[r2SCAN+SOC] BaCa3Pd [P63/mmc], (10-10) surface, 14.1 Å film (remark: doubtful: it includes the strain energy of another functional's geometry): surface energy γ = 0.39 J m⁻²
[PBEsol] VNiSi(100) [Pnma], 5.9-Å-thick slab: DOS near E_F (about ±0.2 eV) = 0.751 states/eV per atom
[M11] CsMg2Cd2As3 [Pmmm], substitutional Zn impurity at the Cd site, substituted fraction x = 1/8: calculated widest DOS gap near the Fermi level E_F = 5.364 eV, calculated energy gap between occupied and unoccupied states = 5.364 eV
[HSEsol] InAsS3, substitutional P impurity at the As site in a sheet, substituted fraction x = 1/4: calculated widest DOS gap near the Fermi level E_F = 1.345 eV, calculated energy gap between occupied and unoccupied states = 1.345 eV
[HSE06] RhNiSi4 [R-3m], (11-20) surface, 3.9 Å film: calculated band gap = 0.00 eV
[PBEsol] AlIn4P3Sb2 [Imm2]: formation enthalpy = -0.17 eV per atom
[HSE06] PtPd2Te4Se2 [Cm], substitutional Cl impurity at the Se site (next to 3 Pd), substituted fraction x = 1/6 (remark: doubtful: it includes the strain energy of another functional's geometry): ΔE_sub = -0.20 eV
[r2SCAN+rVV10] Pb6S5Se [Pmmm], substitutional P impurity at the S site (site 3 of 3), substituted fraction x = 1/10: ΔE_sub = 2.08 eV
[r2SCAN+D3(BJ)-ATM] BaTi4O6 [P4/mmm], neutral Ti vacancy (5-fold site), 33-atom simulation cell, with respect to the elemental phases: defect formation energy = 3.93 eV
[PBEsol] Ba3Ti2PbO9 [P-3m1], substitutional N impurity at the O site (next to 2 Ti), substituted fraction x = 1/18: a = 5.753 Å, lattice parameter c = 7.077 Å, mean dopant–neighbour distance over the 2 closest atoms = 2.030 Å, change in average atomic volume = 0.656 %
[SOGGA] Ti2FeAl3 [P6_3/mmc], neutral Al vacancy, 36-atom simulation cell, with respect to the elemental phases (remark: doubtful: it includes the strain energy of another functional's geometry): defect formation energy = 2.75 eV
[HSE12s] NiCu6 [P-1]: DOS near E_F (about ±0.4 eV) = 0.264 states/eV per atom
[r2SCAN+rVV10] BaFeNiP2 [C2], neutral Ba vacancy, 30-atom simulation cell, with respect to the elemental phases (remark: doubtful: it includes the strain energy of another functional's geometry): defect formation energy = 3.48 eV
[PBEsol] FePt2(110) [I4/mmm], 9.6-Å-thick slab: average nearest-neighbour interatomic distance = 2.584 Å, film thickness t from the outermost nuclear positions = 7.614 Å, minimum nearest-neighbour distance = 2.565 Å
[PET-OMat-S (machine-learned potential)] V2CuGa [P21/m], (010) surface, 9.4 Å film: surface energy γ = 1.89 J m⁻²
[r2SCAN+SOC] LaSc2Ga2(100) [I4/mmm], 4.4-Å-thick slab: DOS near E_F (about ±0.2 eV) = 1.123 states/eV per atom
[r2SCAN] Co3Ni2(11-20) [R-3m], 4.9-Å-thick slab: surface energy γ = 2.56 J m⁻²
[HSE06] Zr4WZn3 [P4/mmm]: DOS near E_F (about ±0.2 eV) = 0.508 states/eV per atom
[HSE06] Sn2GeSi3N8 [Cm]: calculated widest DOS gap near the Fermi level E_F = 3.125 eV, calculated energy gap between occupied and unoccupied states = 3.125 eV
[LDA] Rh4Co [R-3m], (11-20) surface, 7.9 Å film (remark: doubtful: it includes the strain energy of another functional's geometry): surface energy γ = 2.95 J m⁻²
[PBEsol+DMFT] YNiSiN [P4/nmm]: largest lasting magnetic moment of any d shell in the paramagnetic regime = 0.060 μB, highest instantaneous on-site magnetic moment of the d electrons = 0.976 μB, QP mass enhancement = 1.133
[r2SCAN] BaSr [P-3m1], (10-10) surface, 7.4 Å film: electron work function = 2.37 eV
[LDA] W2N3 [P63/mmc], F substituting for N (3-fold site), 1 in 24: DOS near E_F (about ±0.4 eV) = 0.365 states/eV per atom
[r2SCAN] B6P5Sb [Cm]: a = 17.12 Å, unit cell dimension b = 3.290 Å, lattice parameter c = 5.716 Å